Simulation summary

Compound	Case	Theory	TS distance between the Ga and P atoms that become bonded [Å]	TS distance between the C and In atoms that become bonded [Å]	TS bond length of the Ga–C bond that is cleaved [Å]	Lower bound on the imaginary frequency of the transition state [cm⁻¹]
bare InP(110) surface	reaction Ga(C2H5)3(g) → Ga(C2H5)2* + C2H5* (dissociative adsorption; Ga(C2H5)2 goes to the P atom and C2H5 to the In atom) at two top atoms that surface each other across a trough (bare In and bare P), 1.47 nm² cell	r2SCAN+rVV10	2.46	2.41	2.21	240